Calculated properties

palladium (Pd), (001) biaxial strain, ε_∥ = +2%, ε_⊥ = 0 by DFT-LDA => DOS near E_F (about ±0.2 eV) 2.211 states/eV per atom, Fermi velocity averaged over the Fermi surface 2.852 10⁵ m/s
rhombohedral CHfSiTa (R3m), (0001)-plane biaxial strain: +2.4% by DFT (PBE) => DOS near E_F (about ±0.2 eV) 0.756 states/eV per atom, Fermi velocity averaged over the Fermi surface 3.373 10⁵ m/s, strain energy 8.737 meV/atom, mean in-plane stress (negative in compression) 3.700 GPa
orthorhombic Co3Ir (Cmc21) by DFT (PBE) => DOS near E_F (about ±0.2 eV) 1.136 states/eV per atom, spin polarization ratio near the Fermi energy -19.93 %, maximum site-projected spin moment 1.736 μ_B
trigonal GePtSb2Te5 (P3m1), (0001)-plane biaxial strain: -1.5% by rev-vdW-DF2 => DOS near E_F (about ±0.2 eV) 0.559 states/eV per atom, strain energy 2.576 meV/atom, mean in-plane stress (negative in compression) -0.917 GPa
orthorhombic Hf3O4Si (Imm2) by r2SCAN meta-GGA => DOS near E_F (about ±0.2 eV) 0.391 states/eV per atom
LiZnH2 (P4/mmm) by vdW-DF => DOS near E_F (about ±0.2 eV) 0.165 states/eV per atom, Fermi velocity averaged over the Fermi surface 8.656 10⁵ m/s
hexagonal niobium phosphide (NbP) (P63/mmc) by RPBE => DOS near E_F (about ±0.2 eV) 0.718 states/eV per atom
A15 SnV3 (Pm-3n), (001) biaxial strain, ε_∥ = +1.5%, ε_⊥ = 0 by BLYP => DOS near E_F (about ±0.2 eV) 1.514 states/eV per atom
monoclinic Nb2Ru5Ta3 (P2/m), applied [001]–[010] shear of +4.5% by DFT (PBE) => DOS near E_F (about ±0.2 eV) 0.611 states/eV per atom, strain energy 10.05 meV/atom, σ_shear 4.471 GPa
Y2AuAgSb4 (P-4m2) by r2SCAN meta-GGA => DOS near E_F (about ±0.2 eV) 0.230 states/eV per atom
PdCu2AuSn2 (I4mm) by RPBE => DOS near E_F (about ±0.2 eV) 0.293 states/eV per atom
marcasite-type cobalt diarsenide by DFT (PBEsol) => DOS near E_F (about ±0.2 eV) 0.315 states/eV per atom, structural energy difference relative to the P21/c form 24.30 meV/atom
orthorhombic OSeTa (Cmmm) by LAK => DOS near E_F (about ±0.2 eV) 0.401 states/eV per atom
Ta3C2 (P63/mmc) by WC (remark: doubtful: the k-mesh, or the interpolation on it, may be too coarse) => DOS near E_F (about ±0.2 eV) 0.572 states/eV per atom
hexagonal S2Se2TiW (P-6m2) by DFT (PBE) => DOS near E_F (about ±0.2 eV) 0.208 states/eV per atom
RuNiSi4 (P4/mmm), -1.5% biaxial strain in the (110) plane by DFT (PBEsol) => DOS near E_F (about ±0.2 eV) 0.373 states/eV per atom
Pt4Ni2Ge2Si (Amm2), -1% biaxial strain in the (001) plane by DFT (PBE) => DOS near E_F (about ±0.2 eV) 0.234 states/eV per atom
PtRhAl4 (P4/mmm), +1.5% uniaxial strain along [100] by RPBE => DOS near E_F (about ±0.2 eV) 0.422 states/eV per atom
AuCu3-type Sn3Y, uniaxial strain ∥ [111]: -3.6%, transverse dimensions constant by DFT (PBEsol) (remark: doubtful) => DOS near E_F (about ±0.2 eV) 0.470 states/eV per atom
Cu6AlGe (Pmm2), on the lattice of Cu6AlSn by DFT-LDA => DOS near E_F (about ±0.2 eV) 0.291 states/eV per atom
monoclinic In4N2PSb (Cm), (001)-plane biaxial strain: +2% by r2SCAN meta-GGA => DOS near E_F (about ±0.2 eV) 0.205 states/eV per atom, strain energy 5.069 meV/atom, mean in-plane stress (negative in compression) 1.767 GPa
tetragonal AuSe2Tl (I-4m2), lattice parameters set to AgTlSe2 values by DFT-LDA => DOS near E_F (about ±0.2 eV) 0.547 states/eV per atom, Fermi velocity averaged over the Fermi surface 5.394 10⁵ m/s
tetragonal Al3CoPtRu (P4mm) by vdW-DF2 => DOS near E_F (about ±0.2 eV) 0.308 states/eV per atom, spin polarization ratio near the Fermi energy 6.52 %, maximum site-projected spin moment 0.402 μ_B
Hf2ZrC2N (P-3m1), on the lattice of Hf2TaC2N by DFT (PBEsol) => DOS near E_F (about ±0.2 eV) 0.161 states/eV per atom, unscreened plasma energy averaged over polarisation directions 5.519 eV, bare in-plane plasma frequency ω_p,ab 5.963 eV, intraband plasma frequency ω_p (E ∥ c) 4.502 eV, orientationally averaged ρλ figure of merit 14.85 10⁻¹⁶ Ω m², in-plane ρλ product 12.75 10⁻¹⁶ Ω m²